We ran GGA-PBEsol on the P21/c monoclinic phase of ZrO$_2$ with La dopants on 6.25% of cation sites and Nb co-dopants on 6.25% (epitaxially strained to the (001) plane of the polar phase at 0% biaxial strain, in its own lowest-energy orientation, single Zr$_{28}$La$_2$Nb$_2$O$_{64}$ SQS) (remark: not checked against measurements) and found that its ε$_r$^S (static, mean) is 22.6, its strain-clamped static relative permittivity normal to the film, longest cell axis out of plane and unique twofold axis in plane is 18.2, its direction-averaged optical permittivity is 5.42, its lowest principal clamped static permittivity ε^S is 18.0, its intermediate principal static dielectric constant at constant strain is 24.3 and its maximum principal value of the clamped static dielectric tensor (constant strain) is 25.4.

We ran LDA on N-doped monoclinic Hf$_{0.5}$Zr$_{0.5}$O$_2$ (P21/c) with N on 3.12% of anion sites and charge-compensating vacancies on 1.56% of O sites (epitaxially strained to the (001) plane of the polar phase at +2% biaxial strain, in its own lowest-energy orientation, single Hf$_{16}$Zr$_{16}$O$_{61}$N$_2$ SQS) (remark: not checked against measurements) and found that its ε$_r$^S (static, mean) is 18.3, its clamped out-of-plane static permittivity, with the long and twofold axes both in the film plane is 20.4, its direction-averaged optical permittivity is 5.20, its lowest principal clamped static permittivity ε^S is 15.8, its intermediate principal static dielectric constant at constant strain is 18.8 and its maximum principal value of the clamped static dielectric tensor (constant strain) is 20.4.